Calculated properties

* borophosphosilicate glass with three B and two P to 14 Si (modelled as Si28B6P4O75), reaction B-O + HBr → B-Br + H-O of one molecule with one B-O bond, at one 1.36 Å bond picked as typical, with the attacked B bonded to 3 O, and the leaving O to 1 B and 1 Si at an angle of 137° to the bond, at the transition state: r2SCAN+rVV10 (remark: the glass is a bond-switching model; the attacked bond doesn't fully break) magnitude of the imaginary frequency with all other glass atoms fixed 760 cm-1, d(B–O) between the attacked and leaving atoms 1.46 Å, B(attacked)–Br(molecule) distance 2.85 Å, Br–H distance (Br from the molecule, H the transferred atom) 1.83 Å, distance between the leaving O and the transferred H 1.18 Å
* bare TiN(100) surface, N atom (in C12H29N3Ta; bonded to 2 C and Ta) of the adsorbed product of the step Ta(NtBu)(NEt2)3 → Ta(NtBu)(NEt2)2* + NEt2*, coverage 0.86 per nm²: r2SCAN on r2SCAN+rVV10 geometries (remark: the product may have lower forms; the hole is probably overscreened in this small cell) Bader atomic charge q(N) in the core-hole final state, hole charge counted -1.19 e, adsorbate Bader electron gain in the core-hole state (overstates charge transfer) 0.79
* monoclinic zirconium oxide, Pt_Zr, charge +2, spin 1, about C1 symmetry, nucleus: Pt with 6 O at 1.93 to 1.98 Å, part of the defect, 1.96 Å from the atom with the most spin: HSE06 (remark: transition-metal guests' couplings missed their lab check; a lower, rearranged state exists; much of the isotropic part may be the PAW potential's error; the orbital term is left out, and may be large) platinum-195 hyperfine interaction principal value of least magnitude -405 MHz, ¹⁹⁵Pt principal hyperfine coupling constant (second largest in magnitude) -482 MHz, largest-magnitude principal value of the ¹⁹⁵Pt hyperfine tensor -694 MHz, ¹⁹⁵Pt isotropic hyperfine constant from core spin polarization -585 MHz
* dissociation of CH₃I* into CH₃* and I* on the Si-terminated HfSi(210) surface (lattice parameters b < c < a): optB88-vdW//rev-vdW-DF2 (remark: the same calculation in rev-vdW-DF2 missed its lab check) E_a from the adsorbed reactant 0.58 eV, transition-state energy relative to the gas-phase reactant -0.45 eV
* antipolar orthorhombic (Pbca) Hf0.5Zr0.5O2 with Sr on 3.12% of the cation sites and W on 3.12% of the cation sites, stress-free, one quasi-random Hf15Zr15SrWO64 cell: r2SCAN+rVV10 V/N_cation 33.47 Å^3
* SiH₄* → SiH₃* + H* step on the (211) facet of Ir precovered with 1.6 hfac per nm², 1.82 nm² cell, hfac: hexafluoroacetylacetonate: rev-vdW-DF2 (remark: the saddle is mainly another motion than the bond's breaking; a reactant or product has no intact minimum) TS Si···H distance (bond cleavage) 1.54 Å, magnitude of the TS imaginary frequency with the slab atoms held fixed 34 cm-1, Bader charge on the adsorbate in the transition state (net) 0.07 e, ZPE correction to the forward barrier -0.01 eV
* reaction ScCp3(g) + 3/2 [AlI3]2(g) + 6 H2(g) → Al3Sc(s) + 3 CpH(g) + 9 HI(g): ωB97M-V with measured sublimation enthalpies and rev-vdW-DF2's formation energy of the solid (remark: this method missed its lab check) 298 K reaction enthalpy 11.45 eV
* Pt2Si (space group I4/mmm), free-standing 0.77 nm diameter [100] nanowire, 12 atoms per repeat, as Pt8Si4: PBEsol on rescaled r2SCAN geometries (remark: not checked against measurements) energy ΔE above the bulk crystalline phase (T = 0 K) 1.050 eV per atom, energy relative to bulk, normalised to the nominal surface area (T = 0 K) 2.12 J m-2
* amorphous-phase Nb₂O₅, one triplet O2 molecule, at one cell's lowest site, centred 2.36 Å from the nearest atom of the undisturbed glass, closest contact O to O 2.69 Å, at rest: r2SCAN+rVV10 (remark: a learned potential made the glass; the search can miss sites where the gas takes an electron or reacts) harmonic vibrational frequency of the guest's highest mode with the glass atoms frozen 1620 cm-1, 2nd highest guest harmonic frequency in the frozen-host approximation 220 cm-1, 3rd highest harmonic frequency from the guest-only partial Hessian 190 cm-1, 4th highest harmonic frequency from the guest-only partial Hessian 140 cm-1, 5th highest harmonic frequency from the guest-only partial Hessian 120 cm-1, 6th highest harmonic frequency from the guest-only partial Hessian 50 cm-1
* Ta(110) with no preadsorbed species, band of the bend of CH bonded to two C and Ru (the 5th highest in wavenumber of 6 such; 2 modes per cell) at the reacting site after the step RuCp2 → Ru(C5H5)* + C5H5*, 1.2 nm² cell: rev-vdW-DF2 (remark: such values missed their lab check in r2SCAN+rVV10; the product may have lower forms) harmonic freq. (intensity-weighted avg.) 850 cm-1
* β-Si₃N₄(0001) slab terminated by 6.0 OH and 6.0 NH per square nanometer of surface, surface N atom (bonded to 2 H and 2 Si; donating 2 H bonds to O; 1.3 Å below the adsorbate-free surface's top heavy atom) beside intact adsorbed Si2Cl6, coverage 0.67 per nm²: HSE06 ΔSCF on r2SCAN+rVV10 geometries (remark: its lab check passed, but had no case like this; the surface is metastable, as it has a lower form; partly dissociated, with a bond stretched by over 18%; a bond of the surface opens) E_B(N 1s) (adsorbate-free surface E_vac = 0, calibrated to one experimental line) 405.95 eV, N 1s CLS relative to the substrate component 3.04 eV
* zircon (ZrSiO₄), V_Si, charge 0, spin 1, about C1 symmetry, nucleus: O with 2 Zr at 1.97 Å, 2.44 Å from the atom with the most spin: HSE06 (remark: a lower, rearranged state exists; the state is in doubt) smallest-magnitude principal value of the ¹⁷O hyperfine tensor -1.45 MHz, intermediate-magnitude principal value of the ¹⁷O hyperfine tensor -1.90 MHz, principal component of A(¹⁷O) with the largest absolute value -11.5 MHz, core-polarisation term of the isotropic ¹⁷O HFCC 2.65 MHz
* cleavage of the Si(OH)F-Si back bond (the Si-Si bond) by water with NH₃ as helper on an edge of a ten-atom Si cluster capped with H, representing a Si(100) face, in aqueous solution, 3 further explicit waters, etchant at 1 mol/L, associative path: ωB97M-V/SMD//B3LYP-D4 (remark: this method missed its lab check) relative Gibbs energy of the pre-reactive complex (25 °C, separated reactants as zero) 3.5 kJ/mol, ΔG‡(TS1) vs. separated reactants (Si–O formation + H transfer, 25 °C) 42.5 kJ/mol, Gibbs energy change from the separated reactants to the first intermediate (adduct) at 25 °C 4.4 kJ/mol, Gibbs free energy of TS2 (Si–Si bond cleavage) relative to the separated reactants at 25 °C 29.7 kJ/mol, relative Gibbs energy ΔG of INT2 (bond cleaved, incoming group bound to the central atom, 25 °C, separated reactants as zero) -2.8 kJ/mol, Gibbs free energy of TS3 (H transfer) relative to the separated reactants at 25 °C 10.9 kJ/mol
* MgO (space group Fm-3m), N on O's site next to interstitial H, charge +1, Cs but nearly C3v symmetry, atom: the defect's H, with 1 N and 3 Mg as neighbours: r²SCAN d(H···O) in N–H···O (nearest facing acceptor) 2.17 Å, nitrogen–oxygen distance from the donor to the closest acceptor that its N–H bond points towards 2.93 Å, ∠N–H···O (nearest acceptor faced by N–H) 130 degrees
* α-cristobalite SiO2(101) with 4.9 single silanols per nm², etch step (*O)3SiF + HF(g) → (*O)2SiF2 + *OH (HF breaking the Si-O back bond; biaxially strained by -2%), 1.57 nm² cell: r2SCAN+rVV10 length of the newly formed Si–F bond in the product 1.59 Å, length of the newly formed O–H bond in the product 0.97 Å
* sapphire (aluminium oxide), Hᵢ–Ga_Al, net spin 0 μB at charge +1 and 1 μB at charge 0, in a metastable form at charge 0: HISS (remark: one charge is never the lowest (negative U); such values missed their lab check) vertical optical transition energy for electron ionization at q = 0 3.79 eV, vertical emission energy for radiative hole capture at charge state 0 5.66 eV
* amorphous In-Ga-Zn oxide (In:Ga:Zn = 2:1:3), In atom (bonded to 4 O and 1 H; to 5 O without the defect; 1.88 Å from the defect) at interstitial H (charge -1; as H on metal; nearest metals Zn at 1.7 Å, In at 1.9 Å, Zn at 2.9 Å, Zn at 3.4 Å and Ga at 3.5 Å): HSE06 on r2SCAN geometries (remark: such values missed their lab check, which had only other elements; a learned potential made the glass; usually not the lowest form at this charge; includes a lasting rearrangement of the glass) QCC C_Q for In-115 234 MHz
* H diffusion along the (21-31) twin boundary in hcp Ru: PBEsol (remark: the same calculation in r2SCAN missed its lab check) total activation energy for diffusion along [-12-1-3] 0.13 eV, activation energy including any defect formation (in the plane, perpendicular to [-12-1-3]) 0.72 eV, activation energy in the easiest direction minus the bulk value -0.45 eV, segregation-corrected activation energy difference, Q_gb + E_seg − Q_bulk (easiest direction) -0.87 eV
* HCl attack on a Sc(OH)₂(H₂O)-OSc(OH)₂(H₂O) cluster representing Sc₂O₃ with Sc–O bond rupture in aqueous medium, 3 further explicit waters, etchant at 1 mol/L, its parts already together, a path on which the metal first binds the new group: ωB97M-V/C-PCM//B3LYP-D4 (remark: this method missed its lab check; the change with temperature is unreliable; the metal has fewer neighbors than in many solids, so may react far more easily than its film; the metal may hold too few waters; ωB97M-V's barriers on metals are below measured ones; forms with a further bridge, which can be much lower, were left out) base-10 logarithm of the per-bond Eyring rate in s⁻¹ at 80 °C and a pre-associated etchant concentration of 1 mol L⁻¹ 5.5
* gaseous Al(CF3)3, name: tris(trifluoromethyl)aluminium: binary-encounter-Bethe (BEB) theory on Hartree-Fock orbitals with an ωB97M-V threshold (remark: this method missed its lab check; its ionization threshold is unsure) total electron-impact ionization cross section at the peak 14.4 Å²
* wurtzite AlN (space group P63mc), Mg on Al's site next to Mg on Al's site, in its lowest form at each charge: DD-r2SCAN (remark: not checked against measurements) acceptor level (0/-) above E_v 0.97 eV, pressure coefficient of the energy separation from the VBM up to the (0/-1) level -4 meV/GPa, d[E_C − ε(0/-1)]/dP 48 meV/GPa
* amorphous phase of In-Ga-Zn-O with 2:1:2 cation stoichiometry, hydroxyl's O at interstitial H (charge -1; with two electrons trapped on metals): r2SCAN ΔSCF (remark: a learned potential made the glass; without the cell's charged background, about 0.2 eV higher per unit of positive charge; most sites may ionize in a larger cell; some sites aren't minima in HSE06; most sites include a lasting rearrangement of the glass; most sites are probably less stable than at charge +1) site-averaged oxygen 1s core-electron binding energy shift (ΔCEBE) for the 6 sites bonded to 1 indium and 2 zinc atoms, relative to the oxygen mean in the defect-free film 1.01 eV
* SiI₃* → SiI₂* + I* on Si/Ti-terminated Ti₅Si₃(0001): rev-vdW-DF2 (remark: not checked against measurements; the program warned about an electronic state) reaction energy with each species adsorbed separately -1.45 eV
* gaseous Zr(OH)2, name: dihydroxozirconium: G0W0@ωB97X-D3(BJ)//ωB97X-D3(BJ) (remark: not checked against measurements; a ground state's spin is unsure) binding energy of the occupied level numbered 7 from the HOMO, degenerate sets counted once 29.2 eV, binding energy of the occupied level numbered 8 from the HOMO, degenerate sets counted once 29.9 eV, binding energy of the occupied level numbered 9 from the HOMO, degenerate sets counted once 35.9 eV, binding energy of the occupied level numbered 10 from the HOMO, degenerate sets counted once 37.1 eV
* fluorinated m-HfO₂(-111), F areal density 18.3 × 10¹⁴ cm⁻², reaction Hf(CH3COO)3* + F* → Hf vacancy + HfF(CH3COO)3(g) at a top Hf atom (originally bonded to 6 F; already out on the surface, 6.3 Å from its lattice site), in a rebuilt form of the surface, 1.31 nm² cell: ωB97M-V//r2SCAN+rVV10 (remark: not checked against measurements; includes a rearrangement of the surface; the last uptake includes an O atom's return to its site; the surface has many rebuilt forms, and lower ones may exist; the surface is metastable, as it has a lower form) etch product desorption energy 4.26 eV
* amorphous In-Ga-Zn oxide (In:Ga:Zn = 2:1:1), defect-free: HSE06 on r2SCAN geometries (remark: such values missed their lab check; a learned potential made the glass) ¹⁷O C_Q magnitude averaged over sites and over 8 quenched models 3.67 MHz, lowest per-sample mean magnitude of the ¹⁷O nuclear quadrupole coupling constant C_Q across 8 quenched samples 3.32 MHz, ¹⁷O ⟨abs(C_Q)⟩ (max over 8 quenched cells) 3.96 MHz, 1σ configurational spread of the mean ¹⁷O quadrupole coupling magnitude C_Q among 8 quenched configurations 0.22 MHz, average absolute ⁶⁷Zn quadrupole coupling constant C_Q over 8 quenched models 23.2 MHz, minimum mean magnitude of the ⁶⁷Zn nuclear quadrupole coupling constant C_Q over 8 quenched samples 20.7 MHz
* wurtzite ZnO co-doped with Li (25% of cation sites) and In (25% of cation sites), stress-free, one quasi-random Zn24Li12In12O48 cell, uniform polarization reversal through the layered hexagonal structure: LDA (remark: the same calculation in r2SCAN+rVV10 missed its lab check; real films switch at far lower fields) forward-switching intrinsic E_c, from the steepest gradient of the energy–polarization path 6.7 MV/cm, backward-switching intrinsic E_c, from the steepest gradient of the energy–polarization path 7.2 MV/cm
* scission of surface-bound CH₂C into surface-bound CH₂ and a carbon adatom on the Co/Si termination of CoSi₂(110): optB88-vdW//rev-vdW-DF2 (remark: not checked against measurements) reaction energy with each species adsorbed separately 0.23 eV
* amorphous In-Zn-O with In:Zn = 1:5, O atom (neighbours Zn at 2.02 Å (which has 4 O), Zn at 2.03 Å (4 O), Zn at 2.11 Å (4 O), In at 2.23 Å (5 O)), defect-free, quenched sample 3, 1 eV broadening, energy scale calibrated to ZnO's measured peak: r2SCAN with half a core hole (remark: such values missed their lab check; a learned potential made the glass) oxygen K-edge XAS onset (0.25 Mb cross-section threshold) 531.34 eV, centroid energy of the O K-edge absorption spectrum between 528 and 548 eV 538.40 eV, location of the 1st of 3 maxima in the O K-edge absorption cross-section 534.3 eV, hν at the 2nd of 3 O K-edge absorption maxima 538.2 eV, O K-edge absorption peak energy (3rd of 3 peaks) 546.1 eV
* alpha-quartz germanium oxide (space group P3₁21, #152), Li_Ge: G₀W₀@r2SCAN + r2SCAN relaxation energies (remark: an unsure finite-size correction; the host's gap may be too narrow; the carriers probably lie mostly on the host's atoms; not converged with the cell's size; not checked against measurements) triple acceptor level (2-/3-) above E_v 4.84 eV
* aqueous oxidation of the Si-Si bond of SiH(OSiH3)(SiH3)-SiH3 (a cluster model of silicon's native oxide) by peracetic acid with HF, 3 further explicit waters, etchant at 1 mol/L, its parts already together, multistep oxidation: r2SCAN-D4/SMD//B3LYP-D4 (remark: this method missed its lab check) ΔG‡(25 °C, largest rise from reactants or any earlier minimum) 72.1 kJ/mol, base-10 logarithm of the per-bond Eyring rate in s⁻¹ at 25 °C and a pre-associated etchant concentration of 1 mol L⁻¹ 0.2
* bare GaP(110), etch step (*Cl)2(*PH)GaCl → the surface without it + GaCl3(g) (GaCl3 leaving; once the site has reacted with 3 HCl), 1.25 nm² cell: RPBE//r2SCAN+rVV10 (remark: not checked against measurements) reaction energy to the separated products 0.59 eV